Computed values

A free-standing (0001) nanofilm (thickness 0.8 nm) of MoP (molybdenum monophosphide) [P-6m2] (5 atomic layers, P-terminated on both sides, T = 300 K, transport along [1-100]) was studied in r2SCAN (remark: not checked against measurements), where its G_ball/W equals 8.18 G₀/nm, its specific ballistic conductance G_b/A equals 0.798 ×10¹⁵ S/m², its ballistic conductance per area normalized to the bulk value equals 1.34 and its σ/σ_bulk in the constant relaxation time approximation with τ = τ_bulk equals 0.598. A free-standing (111) nanofilm (thickness 1.24 nm) of Cu (copper) [Fm-3m] (thickness 6 ML, temperature 300 K, current direction [10-1]) was studied in PBEsol on rescaled r²SCAN geometries (remark: not checked against measurements), where its G_ball/W equals 19.4 G₀/nm, its specific ballistic conductance G_b/A equals 1.22 ×10¹⁵ S/m², its ballistic conductance per area normalized to the bulk value equals 1.03 and its σ/σ_bulk in the constant relaxation time approximation with τ = τ_bulk equals 0.984. A free-standing (110) nanofilm (thickness 0.45 nm) of W (wolfram) [Im-3m] (thickness 2 ML, temperature 300 K, current direction [001]) was studied in RPBE on rescaled r²SCAN geometries (remark: not checked against measurements), where its ballistic-limit G/W (chemical potential shift Δμ = -0.2 eV) equals 8.37 G₀/nm, its ballistic-limit G/W (chemical potential shift Δμ = -0.1 eV) equals 8.79 G₀/nm, its ballistic-limit G/W (chemical potential shift Δμ = +0.1 eV) equals 8.89 G₀/nm and its ballistic-limit G/W (chemical potential shift Δμ = +0.2 eV) equals 8.90 G₀/nm. A free-standing (112) nanofilm (thickness 0.67 nm) of TaAs (tantalum monoarsenide) [I41md] ([11-1] transport at 300 K, 6 atomic planes, top and bottom surfaces differ, upper one terminated by Ta) was studied in RPBE on rescaled r²SCAN geometries (remark: not checked against measurements; functionals differ widely on its moments), where its G_ball/W equals 1.73 G₀/nm, its specific ballistic conductance G_b/A equals 0.196 ×10¹⁵ S/m², its ballistic conductance per area normalized to the bulk value equals 7.87, its σ/σ_bulk in the constant relaxation time approximation with τ = τ_bulk equals 3.69 and its percentage of ballistic conductance carried by majority-spin electrons equals 47 %. Within PBEsol on rescaled r²SCAN geometries, a free-standing 0.44 nm thick (0001) film of TaSi2 [P6222] (2 atomic layers, 300 K, current along [10-10]) (remark: not checked against measurements) is found to have a ballistic-limit G/W (chemical potential shift Δμ = -0.2 eV) of 3.85 G₀/nm, a ballistic-limit G/W (chemical potential shift Δμ = -0.1 eV) of 4.38 G₀/nm, a ballistic-limit G/W (chemical potential shift Δμ = +0.1 eV) of 4.35 G₀/nm and a ballistic-limit G/W (chemical potential shift Δμ = +0.2 eV) of 3.57 G₀/nm. Within PBEsol + non-self-consistent spin-orbit coupling on rescaled r²SCAN geometries, a free-standing (111) nanofilm (thickness 0.56 nm) of PtAl [P213] ([1-21] transport at 300 K, 8 atomic planes, top and bottom surfaces differ, upper one terminated by Pt and cut 0.87 Å above the nearest underlying Al plane) (remark: not checked against measurements) is found to have a ballistic-limit G/W (chemical potential shift Δμ = -0.2 eV) of 2.91 G₀/nm, a ballistic-limit G/W (chemical potential shift Δμ = -0.1 eV) of 3.13 G₀/nm, a ballistic-limit G/W (chemical potential shift Δμ = +0.1 eV) of 2.20 G₀/nm and a ballistic-limit G/W (chemical potential shift Δμ = +0.2 eV) of 2.45 G₀/nm. A free-standing (100) nanofilm (thickness 1.04 nm) of RuAl (ruthenium monoaluminide) [Pm-3m] (7 atomic layers thick, Al-terminated top and bottom, top side covered with 5.6 ordered Cl adatoms per nm², current in the [011] direction at 300 K) was studied in r2SCAN (remark: not checked against measurements), where its ballistic-limit G/W (chemical potential shift Δμ = -0.2 eV) equals 12.3 G₀/nm, its ballistic-limit G/W (chemical potential shift Δμ = -0.1 eV) equals 11.5 G₀/nm, its ballistic-limit G/W (chemical potential shift Δμ = +0.1 eV) equals 8.62 G₀/nm and its ballistic-limit G/W (chemical potential shift Δμ = +0.2 eV) equals 8.08 G₀/nm. Within r²SCAN on rescaled PBEsol geometries, a free-standing (111) nanofilm (thickness 1.87 nm) of CoAl (cobalt monoaluminide) [Pm-3m] (23 atomic layers, Al-terminated on both sides, T = 300 K, transport along [10-1]) (remark: not checked against measurements) is found to have a G_ball/W of 10.5 G₀/nm, a specific ballistic conductance G_b/A of 0.432 ×10¹⁵ S/m², a ballistic conductance per area normalized to the bulk value of 1.14 and a σ/σ_bulk in the constant relaxation time approximation with τ = τ_bulk of 0.814. A free-standing (110) nanofilm (thickness 0.64 nm) of IrAl [Pm-3m] (3 atomic layers thick, top surface covered by an ordered nitrogen overlayer at 7.9 atoms nm⁻², T = 300 K, current ∥ [1-10]) was studied in PBEsol + non-self-consistent spin-orbit coupling on rescaled r²SCAN geometries (remark: not checked against measurements), where its G_ball/W equals 5.18 G₀/nm, its specific ballistic conductance G_b/A equals 0.633 ×10¹⁵ S/m², its ballistic conductance per area normalized to the bulk value equals 2.06, its σ/σ_bulk in the constant relaxation time approximation with τ = τ_bulk equals 1.15 and its ballistic conductance ratio G/G_clean (same crystallographic direction) equals 1.01. Within r2SCAN, a free-standing (110) nanofilm (thickness 0.68 nm) of MoSi2 (moly disilicide) [I4/mmm] (3 atomic layers thick, top surface covered by an ordered hydrogen overlayer at 5.6 atoms nm⁻², T = 300 K, current ∥ [1-10]) (remark: not checked against measurements) is found to have a ballistic-limit G/W (chemical potential shift Δμ = -0.2 eV) of 4.66 G₀/nm, a ballistic-limit G/W (chemical potential shift Δμ = -0.1 eV) of 3.56 G₀/nm, a ballistic-limit G/W (chemical potential shift Δμ = +0.1 eV) of 3.23 G₀/nm and a ballistic-limit G/W (chemical potential shift Δμ = +0.2 eV) of 4.52 G₀/nm. A free-standing 1.35 nm thick (100) film of Ir [Fm-3m] (7 atomic layers, 300 K, current along [011]) was studied in PBEsol + non-self-consistent spin-orbit coupling on rescaled r²SCAN geometries (remark: not checked against measurements), where its ballistic-limit G/W (chemical potential shift Δμ = -0.2 eV) equals 27.6 G₀/nm, its ballistic-limit G/W (chemical potential shift Δμ = -0.1 eV) equals 25.9 G₀/nm, its ballistic-limit G/W (chemical potential shift Δμ = +0.1 eV) equals 26.3 G₀/nm and its ballistic-limit G/W (chemical potential shift Δμ = +0.2 eV) equals 26.5 G₀/nm. A free-standing (111) nanofilm (thickness 1.81 nm) of Ta (elemental tantalum) [Im-3m] (thickness 19 ML, temperature 300 K, current direction [1-21]) was studied in r2SCAN (remark: not checked against measurements; magnetic here, unlike the bulk, perhaps spuriously; functionals differ widely on its moments), where its G_ball/W equals 14.1 G₀/nm, its specific ballistic conductance G_b/A equals 0.603 ×10¹⁵ S/m², its ballistic conductance per area normalized to the bulk value equals 0.351, its σ/σ_bulk in the constant relaxation time approximation with τ = τ_bulk equals 0.170 and its percentage of ballistic conductance carried by majority-spin electrons equals 54 %.